Simulation summary

Within TASK, interstitial H close to the interface of HfO₂ on the Ga-terminated (001) surface of GaAs (2.5 Å into the GaAs from interface 2, the lower cation-terminated (001) face of GaAs against HfO2, bonded to 1 As at charge +1, bonded to 1 Ga at charge -1) (remark: one site in one model; its depth differs with its charge; the same calculation in HSE06 missed its lab check) is found to have a trap energy ET − EV for the +1/-1 transition, with respect to the GaAs valence band of 0.87 eV.